Calculated properties

PET-OMAD-S (machine-learned potential) run on In₂Al₈P₅Sb₅ [Cm], +4.5% axial strain along [010] at fixed cross-section finished: energy relative to the unstrained cell = 15.21 meV/atom, uniaxial stress, positive in tension = 4.190 GPa
MACE-MPA-0 (machine-learned potential) run on ordered TiSe₀.₂₅S₁.₇₅, 2D form, uniaxial strain of +0.75% parallel to the shortest primitive vector finished: energy relative to the unstrained cell = 0.481 meV/atom, uniaxial stress, positive in tension = 0.597 N/m
MACE-MPA-0 (machine-learned potential) run on C₂Si₃ [Cm], uniaxial [100] strain of -1.2% finished: energy relative to the unstrained cell = 1.085 meV/atom, uniaxial stress, positive in tension = -2.450 GPa
PET-OMat-S (machine-learned potential) run on D019 Ti3Sn [P63/mmc], +4.5% shear strain between [11-20] and [0001] finished: energy relative to the unstrained cell = 3.005 meV/atom, shear stress = 1.296 GPa